Computed values

* a-SiO<sub>2</sub> (4.1 Si-CH<sub>3</sub>/nm²), C atom (in C3H6O2; bonded to 3 H and C) of reacted EtCOOH (turned into C4H9O2 (with CH3 from the slab, on Si)), coverage 0.69 × 10¹⁴ cm⁻²: r2SCAN ΔSCF on r2SCAN+rVV10 geometries (remark: its lab check passed, but had no case like this; one small patch, and a learned potential made the glass; other products may be lower) BE(C 1s) relative to E<sub>vac</sub> of the surface prior to adsorption (single-line experimental calibration) 289.81 eV
* SiMe4 adsorbed on bare rutile TiO2(110), associative (non-dissociative) adsorption at 0.87 nm⁻²: r2SCAN+rVV10 (remark: not checked against measurements; depends on the slab's thickness) adsorption energy (negative if bound) -0.81 eV
* diamond cubic Si (space group Fd-3m), interstitial Pd, in its lowest form at each charge: DFT-HSE06 relaxation volume in charge state 0 8.0 Å³, biaxial strain coefficient of the formation energy, (001) plane, tensile strain positive, charge state q = 0 -62 meV/%, dE_f/dε (uniaxial stress ∥ [110], tensile ε > 0, q = 0) -29 meV/%
* gaseous ReBr2, name: rhenium dibromide: binary-encounter-Bethe (BEB) theory on Hartree-Fock orbitals with an ωB97M-V threshold (remark: not checked against measurements; Hartree-Fock's electronic state may differ from DFT's) total electron-impact ionization cross section at 10 eV 0.137 Å², total electron-impact ionization cross section at 12 eV 0.684 Å², total electron-impact ionization cross section at 15 eV 2.85 Å², total electron-impact ionization cross section at 20 eV 6.28 Å², total electron-impact ionization cross section at 30 eV 10.1 Å², total electron-impact ionization cross section at 50 eV 12.7 Å²
* Y-doped layered hexagonal Al<sub>0.67</sub>Sc<sub>0.33</sub>N (8.33% of cation sites, layers held flat), 0% biaxial strain relative to the wurtzite phase's (0001) plane, one Al<sub>28</sub>Sc<sub>16</sub>Y<sub>4</sub>N<sub>48</sub> SQS cell: DFT-PBEsol (remark: not checked against measurements) unit-cell edge length a 3.333 Å, c-axis length 4.538 Å
* direct dissociation of CO* to adsorbed C and adsorbed O over Ru(10-15): r2SCAN+rVV10//rev-vdW-DF2 (remark: not checked against measurements) surface reaction energy ΔE, each adsorbate in its own cell -0.40 eV
* I2 stacking fault on (0001) in a random wurtzite Zn0.667Mg0.333O alloy, without solute segregation: PBEsol on r2SCAN geometries (remark: the same calculation in r2SCAN missed its lab check) stacking-fault energy γ<sub>SF</sub> 96.2 mJ/m²
* Cl→Al substitution (Cl in place of Al) at the Σ3 (111)[1-10] symmetric tilt GB in CsCl-structure RuAl, solute concentration at the boundary of 1 atom/0.62 nm²: DFT-PBEsol (remark: not checked against measurements; the fracture surfaces are metastable) effect of solute on work of separation, per solute atom, Rice-Wang (positive = cohesion-enhancing, negative = embrittling), ground-state solute site on either fracture surface -3.33 eV
* a-InGaZnO (In:Ga:Zn = 1:1:4), In atom (bonded to 5 O at 2.05 to 2.15 Å), sample 1, generated by quenching, no defect introduced: r2SCAN with semicore states (remark: such values missed their lab check, which had only other elements; a learned potential made the glass) ¹¹⁵In C_Q 241 MHz
* the gas-phase dissociation AlH3(NEtMe2) → AlH3 + NEtMe2: CCSD(T)//ωB97X-D3(BJ) (remark: not checked against measurements) BDE(0 K) 1.38 eV
* SiCl2CH2CHCH2* -> SiClCH2CHCH2* + Cl* on RhSi(011) with the MnP structure, Si-terminated, in the b < a < c setting: harmonic transition-state theory on optB88-vdW//rev-vdW-DF2 (remark: the same calculation in rev-vdW-DF2 missed its lab check on barriers; no saddle, as the path falls straight to the products) log10 of the forward rate constant in s⁻¹ at 200 °C 12.6, log10 of the forward rate constant in s⁻¹ at 300 °C 12.7, log10 of the forward rate constant in s⁻¹ at 400 °C 12.7, log10(k<sub>rev</sub>/s⁻¹) at 300 °C, per site at unit coverages 8.4
* amorphous InGaZnO4, O atom (bonded to 2 In, 1 Ga and 1 Zn; 2.50 Å from the defect) at an O vacancy holding one H (charge -1; as H on metal; the missing O was bonded to 2 In, 1 Ga and 1 Zn; nearest metals In at 2.1 Å, Ga at 2.1 Å, Zn at 2.2 Å, In at 2.3 Å and Zn at 3.3 Å): DFT-r2SCAN (remark: not checked against measurements; a learned potential made the glass; it may ionize in a larger cell; metals trap two of the electrons, and in HSE06 such forms are almost never as stable as charge +1; without the cell's charged background, about 0.2 eV higher per unit of positive charge; with the core hole its sign may differ) initial-state O 1s core-level binding energy shift relative to the O average in the defect-free film 0.19 eV, initial-state oxygen 1s core-electron binding energy minus that of the same atom without the defect -0.15 eV